Formula  Space group  System  Theory  Remark  Result
substrate-free HfO2 film 6 cation layers thick, cut parallel to the (-111) plane of the monoclinic P21/c crystal  -  bare, doped with 1 N for O and 1 F for O per 44 Å² cell, dopants in the outermost cation layer  PBEsol on r2SCAN+rVV10 geometries  the same calculation in r2SCAN+rVV10 missed its lab check  seg. energy w.r.t. film centre (negative = favourable) -0.804 eV per N
the gas-phase ligand exchange Co(CH2CHCH2)(CO)3 + BH3 → CoH(CO)3 + BH2CH2CHCH2  -  -  PW6B95-D3(BJ)//ωB97X-D3(BJ)  not checked against measurements  reaction enthalpy ΔH_r (298 K) 38.1 kJ mol⁻¹
In-Ga-Zn oxide (amorphous, 5:1:6 metal atomic ratio)  -  O atom (bonded to 1 Ga and 3 Zn; 2.73 Å from the defect) at an O vacancy holding two H (charge +2; as one H on metal and a hydroxyl; the missing O was bonded to 2 In and 1 Ga; nearest metals Ga at 1.7 Å, In at 2.1 Å, Zn at 3.2 Å, In at 3.3 Å and Zn at 3.4 Å)  HSE06 on r2SCAN geometries  such values missed their lab check; a learned potential made the glass  ¹⁷O QCC (C_Q) 4.46 MHz
bare RuAl(110)  -  F atom (bonded to Al of the surface) of reacted SF4 (split into FS (on Ru), F (on Al) and 2 × F (on Al and Ru)), coverage 1.00 per nm²  PBEsol ΔSCF on r2SCAN+rVV10 geometries  its lab check passed, but had no case like this; other products may be lower  F 1s core-level binding energy relative to E_F (calibrated against one experimental peak) 684.07 eV
wurtzite ZnO  P6_3mc  platinum interstitial, each chemical potential set to the energy per atom of the pure element  r2SCAN with HSE06 band edges  a lower state may be missing; not checked against measurements  E_form (E_F at midgap) 4.62 eV; q minimizing the formation energy E_f(q) at E_F = E_g/2 above the VBM 2 e
clean AlN(000-1) with a 2×2 Al-adatom reconstruction  -  reaction GaCl(g) → GaCl* (adsorption of a growth species), cell cross-section 1.00 nm² parallel to the surface  HSE06-D3(BJ)//r2SCAN+rVV10  not checked against measurements; a bond of the slab itself opens  reaction energy for adsorption (negative if exothermic) -1.68 eV
MnP-type RhSi  -  single-crystalline, specularity parameter p = 0, average over crystal orientations  r2SCAN + a Boltzmann size-effect model  not checked against measurements; its bulk resistivity comes from a calculation that missed its lab check  square-wire resistivity at 295 K and 5 nm linewidth 241 micro-ohm cm; square-wire resistivity at 295 K and 10 nm linewidth 175 micro-ohm cm; square-wire resistivity at 295 K and 20 nm linewidth 142 micro-ohm cm; square-wire resistivity at 295 K and 50 nm linewidth 124 micro-ohm cm
Ti2N  P4_2/mnm  cobalt diffusion via vacancies, Ti-site substitutional–vacancy pair, vacancy also on the Ti site  PBEsol on r2SCAN geometries  -  Co magnetic moment in the lowest-energy configuration 0.0 Bohr magnetons
RP Ca3Hf2O7  -  (001) film at -2% biaxial strain, space group Cmc21  r2SCAN+rVV10  not checked against measurements  ECN of Hf 6; maximum displacement of hafnium atoms from their ideal sites 0.10 Å; maximum displacement of oxygen atoms from their ideal sites 0.68 Å
In-Ga-Zn oxide (amorphous, 1:1:2 metal atomic ratio)  -  O atom (bonded to 2 In, 1 Ga and 1 Zn at 1.86 to 2.23 Å), defect-free, melt-quenched sample 2  r²SCAN  such values missed their lab check; a learned potential made the glass  ¹⁷O QCC (C_Q) 2.84 MHz; quadrupolar asymmetry 0.83
reaction Rh(EtCp)(chd)* + O* → Rh(cyclo[CH2CHCHCHCHCH])(EtCp)* + OH* on Rh(211)  -  chd: 1,3-cyclohexadiene  harmonic transition-state theory on RPBE//rev-vdW-DF2  a bond is so stretched that an adsorbate may be little more than its pieces; the barrier may be too low, as DFT didn't follow the whole path; a much lower path may exist  common logarithm of the rate constant of the back reaction in s⁻¹ per site, at 300 °C and unit coverages -15.3
Si substituting for Ti at the (131) twin boundary in C54 TiSi2  -  2.74 solute atoms per nm², with a the shortest axis and c the longest  r²SCAN  -  shortest silicon-silicon distance 2.47 Å; shortest Si–Ti interatomic distance 2.78 Å; Bader partial charge on the Si solute -0.19 e; additional expansion perpendicular to the boundary plane vs. the clean boundary 0.05 Å